DFT results

r2SCAN+rVV10 gives monoclinic SrYScTe<sub>4</sub> (P2/m) (T/K = 600) a median mean free path of heat-carrying phonons of 10 nm, a median group speed of heat-conducting phonon modes of 1.6 km/s and a τ<sub>median</sub> of heat-conducting phonons of 7.0 ps. Experimentally, DyAlO3 (Pnma) has a static permittivity of 17.6 (ceramic, at 10 GHz). DFT (r2SCAN) gives orthorhombic dysprosium aluminate a static relative permittivity of 16.3. r2SCAN + SOC predicts that mobile electrons in rhombohedral Ca<sub>4</sub>PdO<sub>6</sub> (R-3c) has a S (900 K, doping 1e+18 cm⁻³) of -830 μV K⁻¹, a S (900 K, doping 1e+19 cm⁻³) of -632 μV K⁻¹, a S (900 K, doping 1e+20 cm⁻³) of -434 μV K⁻¹ and a S (900 K, doping 1e+21 cm⁻³) of -237 μV K⁻¹. r2SCAN + SOC gives holes in CaGe(PO4)2 (C2/c) a maximum S²σ/τ at 300 K of 9.2 ×10¹⁰ W/(m K² s), a maximum S²σ/τ at 600 K of 22 ×10¹⁰ W/(m K² s) and a maximum S²σ/τ at 900 K of 29 ×10¹⁰ W/(m K² s). DFT (r2SCAN) predicts that LaGaZrO5 (C2/c) (remark: has imaginary modes) has a most negative vibrational frequency of the lattice of -33 cm^-1 and a maximum phonon frequency of 801 cm^-1. r2SCAN+U gives tetragonal CrTiNbO<sub>6</sub> (P4<sub>2</sub>nm) a magnetic moment per atom of 0.00 μ_B/atom. HSE06 + SOC predicts that mobile electrons in monoclinic Pb<sub>3</sub>Zr<sub>2</sub>TiO<sub>9</sub> (Cm) has a S (300 K, doping 1e+18 cm⁻³) of -480 μV K⁻¹, a S (300 K, doping 1e+19 cm⁻³) of -287 μV K⁻¹, a S (300 K, doping 1e+20 cm⁻³) of -121 μV K⁻¹ and a S (300 K, doping 1e+21 cm⁻³) of -29 μV K⁻¹. r2SCAN+rVV10 predicts that rhombohedral Ba<sub>3</sub>LaYS<sub>6</sub> (R-3c) (remark: without LO-TO splitting) has an ω<sub>max</sub>(Γ) of 314 cm^-1. DFT (r2SCAN) gives triclinic PbBiO(PO<sub>4</sub>) (P-1) a computed minimum direct band gap of 4.06 eV and a computed E<sub>g</sub> (with SOC) of 3.59 eV. DFT (r2SCAN) gives ullmannite-type NiSbSe a density of states at the Fermi level with spin-orbit coupling of 0.46 per eV per atom. r2SCAN + SOC gives valence-band holes in monoclinic Cs<sub>2</sub>SiS<sub>3</sub> (C2/m) (remark: The holes are so heavy that they may hop rather than move in bands, which the calculation assumes) a S (600 K, doping 1e+18 cm⁻³) of 774 μV K⁻¹, a S (600 K, doping 1e+19 cm⁻³) of 576 μV K⁻¹, a S (600 K, doping 1e+20 cm⁻³) of 377 μV K⁻¹ and a S (600 K, doping 1e+21 cm⁻³) of 178 μV K⁻¹. HSE06 + SOC gives valence-band holes in rhombohedral GeAs<sub>2</sub>Se<sub>4</sub> (R-3m) a S (900 K, doping 1e+18 cm⁻³) of 163 μV K⁻¹, a S (900 K, doping 1e+19 cm⁻³) of 498 μV K⁻¹, a S (900 K, doping 1e+20 cm⁻³) of 329 μV K⁻¹ and a S (900 K, doping 1e+21 cm⁻³) of 140 μV K⁻¹. DFT (r2SCAN) gives wadsleyite (magnesium orthosilicate) (T/K = 600) a phonon frequency below which 50% of the heat is carried for a grain size of 100 nm of 144 cm^-1 and a phonon frequency below which 90% of the heat is carried for a grain size of 100 nm of 343 cm^-1. DFT (r2SCAN) predicts that AgPtPS2 (Cmc21) has a single-crystal elastic constant C11 of 164 GPa, a single-crystal elastic constant C12 of 91.6 GPa, a single-crystal elastic constant C13 of 55.7 GPa, a single-crystal elastic constant C22 of 165 GPa, a single-crystal elastic constant C23 of 71.4 GPa and a single-crystal elastic constant C33 of 227 GPa. r2SCAN+U and HSE06 predicts that SrNi3(CO3)4 (R32) has a maximum longitudinal piezoelectric modulus e of 0.48 C/m2, a largest longitudinal piezoelectric charge coefficient of 7.7 pC/N, a largest shear piezoelectric strain coefficient of 18.2 pC/N, an absolute value of the hydrostatic piezoelectric modulus d<sub>h</sub> of 0.0 pC/N, a maximum longitudinal piezoelectric voltage coefficient g<sub>33</sub>* of 96.0 mV m/N and a largest squared electromechanical coupling coefficient for thickness vibration of 1.4 %. r2SCAN+U predicts that olivine MgNiSiO<sub>4</sub> has an RMS atomic displacement (Mg, a axis, 298 K) of 0.082 Å, a Mg rms displacement from equilibrium along b, ⟨u_b²⟩^(1/2), at 298 K of 0.066 Å, an rms vibrational amplitude of magnesium in the c direction at 298 K of 0.066 Å, an RMS atomic displacement (Ni, a axis, 298 K) of 0.062 Å, a Ni rms displacement from equilibrium along b, ⟨u_b²⟩^(1/2), at 298 K of 0.067 Å and an rms vibrational amplitude of nickel in the c direction at 298 K of 0.066 Å.